r2SCAN meta-GGA predicts that Ce2MnO2S2 (C2/m) has a CBM effective mass of 1.50 m_0.
HSE06 hybrid DFT predicts that La3Mn4AmO12 (Pm) has a calculated direct band gap of 0.40 eV.
r2SCAN meta-GGA gives Ag3TaI2F6 (C2/m) a conduction-band effective mass at 22° from the normal to the (001) plane of 0.41 m_0, an electron effective mass me* along the b direction of 0.49 m_0 and a me* (3° from [10−1]) of 0.62 m_0.
GW (G₀W₀@r²SCAN) predicts that 1:2 ordered perovskite barium magnesium niobate has a calculated direct band gap of 4.89 eV, a Z_VBM of 0.75, a QP weight at the CBM of 0.80, a calculated Eg^SOC of 4.69 eV and a calculated lowest direct bandgap including spin-orbit interaction of 4.88 eV.
HSE06 hybrid DFT predicts that Am2(CN2)3 (C2/m) has a calculated VBM–CBM gap of 2.06 eV.
r2SCAN meta-GGA gives CrFeNi2 (P4/mmm) a zz component of the Cr electric-field-gradient tensor in its principal axis system of -0.42 ×10²¹ V/m², an EFG asymmetry parameter η at the Cr site of 0.00, a Cr NQCC (absolute value) of 1.53 MHz, a maximum chromium nuclear quadrupole resonance (NQR) frequency of 0.763 MHz, a zz component of the Fe electric-field-gradient tensor in its principal axis system of 0.89 ×10²¹ V/m² and an EFG asymmetry parameter η at the Fe site of 0.00.
r²SCAN+rVV10 predicts that Ca3BiAs (Pmmn) has an avg. Bader vol. (Ca) of 16.0 Å3, an avg. Bader vol. (Bi) of 59.0 Å3 and an avg. Bader vol. (As) of 44.5 Å3.
r2SCAN meta-GGA predicts that Fe3Rh (Fm-3m) has a volume of 12.6 Å^3/atom.
r²SCAN+rVV10 predicts that C4H6ClLiO6 (P-1) has an elastic constant C11 of 26.2 GPa, an elastic constant C12 of 11.9 GPa, an elastic constant C13 of 10.5 GPa, an elastic constant C22 of 25.4 GPa, an elastic constant C23 of 9.9 GPa and an elastic constant C33 of 28.2 GPa.
r2SCAN meta-GGA gives Sc4Mo2Ga3C3 (C2/c) an elastic constant C11 of 244 GPa, an elastic constant C12 of 76.2 GPa, an elastic constant C13 of 85.2 GPa, an elastic constant C22 of 241 GPa, an elastic constant C23 of 82.2 GPa and an elastic constant C33 of 239 GPa.
r²SCAN+U gives LiCrSnF6 (P312) a magnetic moment of 0.33 Bohr magnetons per atom.
r2SCAN meta-GGA predicts that Pt7Ag6 (R-3m) has an Im ε_inter at ħω = 3 eV of 11 and an Im ε_inter at ħω = 5 eV of 5.1.
r2SCAN meta-GGA gives Zr2Ni3AuAl2 (P3m1) a formation energy per atom of -0.65 eV atom⁻¹.
r²SCAN+rVV10 shifted to the HSE06 gap gives Ba2ScGaS5 (Cmc2_1) a static refractive index n(0) of 2.32, an electronic contribution to the dielectric constant of 5.39, a n(589 nm) of 2.44, a static electronic birefringence of 0.057, a birefringence at a wavelength of 589 nm of 0.072 and an Abbe number (νd) of 14.
r2SCAN meta-GGA gives NaAcCd2O4 (I4/mmm) a CBM effective mass of 0.19 m_0.
r²SCAN+rVV10 predicts that CaMg2SnCl8 (P2/m) has a Mg NQCC (absolute value) of 2.29 MHz, a maximum magnesium nuclear quadrupole resonance (NQR) frequency of 0.685 MHz, a zz component of the Sn electric-field-gradient tensor in its principal axis system of 1.54 ×10²¹ V/m² and an EFG asymmetry parameter η at the Sn site of 0.15.